Calculated properties

r²SCAN predicts that TaMoCo in #156 has a density of 12.20 g/cm3, a ⟨dNN⟩ of 2.692 angstrom, a unit cell dimension a of 2.767 angstrom, a c-axis lattice parameter of 6.894 angstrom and an average distance from the Ta site to its 12 nearest neighbors of 2.818 angstrom. r²SCAN predicts that NbMnPtAl in #216 has a density of 9.899 g/cm3, a ⟨dNN⟩ of 2.721 angstrom, a unit cell dimension a of 6.285 angstrom and an average distance from the Pt site to its 8 nearest neighbors of 2.721 angstrom.